DFT results

Crystal & Space group & System & Method & Remark & Result \\
\hline
RbLiWO$_{4}$ & I$\bar{4}$, No. 82 & -3.6% [001] uniaxial strain & HSE06 & - & V/N 18.9 Å^3/atom \\
PtPbSeTe & Amm2, No. 38 & - & rev-vdW-DF2 & - & formation energy from the elements -0.13 eV per atom \\
TiNbVW & F$\bar{4}$3m, No. 216 & under biaxial strain of +1.5% in the (001) plane, other dimensions fixed & PET-OMAD-S (machine-learned potential) & - & strain energy 7.666 meV per atom; direction-averaged in-plane stress σ$_{ip}$ (positive for tension) 5.151 GPa \\
In4PAsSb2 & P3m1 & - & PBEsol & - & calculated energy band gap 0.00 eV \\
aluminum niobate & Cmmm, No. 65 & -3% [100] uniaxial strain & MACE-MPA-0+D3(BJ) (machine-learned potential) & - & strain energy 15.26 meV per atom; uniaxial normal stress (compression negative) -15.88 GPa \\
ScGaAl$_{3}$N$_{5}$ & Imm2, No. 44 & - & r²SCAN & - & electron band mass 0.53 m₀ \\
Cd$_{3}$Hg$_{2}$S$_{5}$ & R3m, No. 160 & - & M08-HX & - & calculated energy band gap 3.36 eV \\
In3GaAs3Sb & R3m & - & r²SCAN & without LO-TO splitting & highest phonon wavenumber at q = 0 (without LO–TO splitting) 248 cm^-1 \\
Y3Rh2Ag & P4/mmm & - & PET-OMAD-S (machine-learned potential) & - & lowest optical-branch frequency at the BZ center (negative for an imaginary mode) 59.90 cm^-1 \\
ScAs3Te6 & R3m & - & TASK & - & direction-averaged hole mass m$_{h}$ (harmonic mean) 0.296 m₀ \\
Co5IrNi3 & P31m & - & TASK & - & mean density of states in a window of roughly ±0.2 eV centred on E$_{F}$ 0.907 states/eV per atom; spin polarization near the Fermi level -68.38 %; highest spin magnetic moment among all atomic sites 1.953 Bohr magnetons \\
Ga$_{4}$AlN$_{5}$ & Imm2, No. 44 & - & r²SCAN & - & calculated density 5.584 g/cm^3; average nearest-neighbor distance 1.922 Å; unit-cell edge length a 3.163 Å; lattice parameter b 15.82 Å; c 4.470 Å; average distance from the N site to its 4 nearest neighbors 1.937 Å \\
HfSn$_{3}$O$_{8}$ & P$\bar{4}$m2, No. 115 & -1% [001] uniaxial strain & HSE06 & - & calculated direct band gap 4.270 eV \\
nickel oxide & R$\bar{3}$m, No. 166 & under uniaxial strain of -3% in the [1$\bar{1}$00] direction, other dimensions fixed & r2SCANh & - & magnetization M 0.00 μB per atom \\
AlNiP & P-6m2 & - & HSE06 & - & V/N 13.2 Å^3/atom \\
CaCuZn$_{2}$Sn & Fmm2, No. 42 & - & HISS+SOC & - & V/N 20.4 Å^3/atom \\